Simulation summary

According to r²SCAN, CuHg2BSe4 (I-4) has a formation energy per atom of -0.2 eV per atom. According to rev-vdW-DF2, ErAsTe (Pnma) has a formation energy per atom of -1.2 eV per atom. According to r²SCAN, ThCoGe2 (Cmcm) has a formation energy per atom of -0.6 eV per atom. At the HSE06+D3 level, Y2TeS2 (P-3m1) shows a formation energy per atom of -2.2 eV per atom.